Simulation summary

cubic CuSc3O6 in Ia-3, no. 206
functional: DFT-r2SCAN
modulus of rigidity: 77 GPa
Young's modulus of elasticity: 201 GPa

rhombohedral NaGaO2 (sodium gallate) in R-3m, no. 166
functional: r²SCAN+rVV10
modulus of rigidity: 88 GPa
Young's modulus of elasticity: 218 GPa

cubic TaIrSn in F-43m, no. 216
functional: r²SCAN+rVV10
modulus of rigidity: 85 GPa
Young's modulus of elasticity: 224 GPa

hexagonal ThMgCu in P-62m, no. 189
functional: DFT-r2SCAN
modulus of rigidity: 27 GPa
Young's modulus of elasticity: 73 GPa

triclinic CdGe3O7 in P-1, no. 2
functional: DFT-r2SCAN
modulus of rigidity: 54 GPa
Young's modulus of elasticity: 138 GPa

tetragonal TiPt5Si in P4/mmm, no. 123
functional: DFT-r2SCAN
modulus of rigidity: 104 GPa
Young's modulus of elasticity: 273 GPa

tetragonal VBO4 in I-4, no. 82
functional: DFT-r2SCAN
modulus of rigidity: 24 GPa
Young's modulus of elasticity: 52 GPa

orthorhombic barium orthosilicate in Pnma, no. 62
functional: DFT-r2SCAN
modulus of rigidity: 37.6 GPa
Young's modulus of elasticity: 97.6 GPa

tetragonal Sc3W2Si4 in P4_12_12, no. 92
functional: DFT-r2SCAN
modulus of rigidity: 110 GPa
Young's modulus of elasticity: 268 GPa

monoclinic ordered RhIn0.75Al0.25 in P2/m, no. 10
functional: DFT-r2SCAN
modulus of rigidity: 72 GPa
Young's modulus of elasticity: 190 GPa

orthorhombic CoRu in Pmma, no. 51
functional: DFT-r2SCAN
modulus of rigidity: 131 GPa
Young's modulus of elasticity: 334 GPa

monoclinic ordered Rb2Te0.5Se0.5 in P2_1/m, no. 11
functional: r²SCAN+rVV10
modulus of rigidity: 6 GPa
Young's modulus of elasticity: 16 GPa

orthorhombic Ga4As2O9 in Pbam, no. 55
functional: r²SCAN+rVV10
modulus of rigidity: 59 GPa
Young's modulus of elasticity: 151 GPa

skutterudite CoAs3 in Im-3
functional: DFT-r2SCAN
modulus of rigidity: 97 GPa
Young's modulus of elasticity: 231 GPa

cubic Ba4Ga6As12Te in I-43m, no. 217
functional: r²SCAN+rVV10
modulus of rigidity: 29 GPa
Young's modulus of elasticity: 73 GPa

orthorhombic Ni2PtGa in Cmcm, no. 63
functional: DFT-r2SCAN
modulus of rigidity: 64 GPa
Young's modulus of elasticity: 174 GPa

cubic LiMg3Cu4Sb4 in P-43m, no. 215
functional: DFT-r2SCAN
modulus of rigidity: 46 GPa
Young's modulus of elasticity: 114 GPa

rutile tantalum dioxide
functional: DFT-r2SCAN
modulus of rigidity: 115 GPa
Young's modulus of elasticity: 302 GPa

monoclinic NaLaMgTeO6 in Pc, no. 7
functional: DFT-r2SCAN
modulus of rigidity: 74 GPa
Young's modulus of elasticity: 188 GPa

CaPbGeO4 in Pnma
functional: DFT-PBEsol
modulus of rigidity: 29 GPa
Young's modulus of elasticity: 76 GPa

rhombohedral Sc2C (discandium carbide) in R-3m, no. 166
functional: DFT-r2SCAN
modulus of rigidity: 49 GPa
Young's modulus of elasticity: 123 GPa

monoclinic Ta3W12MoN24 in Cm, no. 8
functional: DFT-r2SCAN
modulus of rigidity: 196 GPa
Young's modulus of elasticity: 477 GPa

orthorhombic LaO(NO3) (lanthanum oxynitrate) in Pcca, no. 54
functional: DFT-r2SCAN
modulus of rigidity: 30 GPa
Young's modulus of elasticity: 76 GPa

orthorhombic Pd5Cd in Cmmm, no. 65
functional: DFT-r2SCAN
modulus of rigidity: 49 GPa
Young's modulus of elasticity: 134 GPa